Calculated properties

## R-phase BiFeO₃
HSE results
remark: in its own antiferromagnetic order
net magnetization: 0.0 μ_B/atom
experiment: BiFeO3 (perovskite): saturation moment per atom 0.01 μB (in a saturating field, 5 K, weak ferromagnetism of canted antiferromagnet, epitaxial film, SQUID magnetometry)

## α-Co₂SiO₄
PBE0 results
net magnetization: 0.2 μ_B/atom

## orthoferrite TmFeO₃
PBE+D3 results
remark: in its own antiferromagnetic order; 4f moments left out
net magnetization: 0.0 μ_B/atom

## Cr₂(SO₄)₃ (space group No. 148)
BEEF-vdW results
remark: in its own antiferromagnetic order
net magnetization: 0.0 μ_B/atom

## ScNi2 (space group Fd-3m)
r²SCAN results
net magnetization: 0.0 μ_B/atom

## lacunar spinel GaV₄S₈ (space group No. 216)
r2SCAN+D3 results
net magnetization: 0.4 μ_B/atom
experiment: saturation moment per atom 0.062 μB

## siderite (FeCO3) (space group R-3c)
BLYP results
remark: in its own antiferromagnetic order
net magnetization: 0.0 μ_B/atom

## cubic RbMnF₃
HSE results
remark: in its own antiferromagnetic order
net magnetization: 0.0 μ_B/atom

## MgCu2-type CePt₂
vdW-DF3-opt2 results
remark: in its own antiferromagnetic order
net magnetization: 0.0 μ_B/atom

## Fe₂Ge₃ (space group No. 116)
r2SCAN+rVV10 results
net magnetization: 0.0 μ_B/atom

## ferroselite (FeSe₂)
B3LYP results
net magnetization: 0.0 μ_B/atom

## NbFeSb (space group F-43m)
r2SCAN0 results
net magnetization: 0.0 μ_B/atom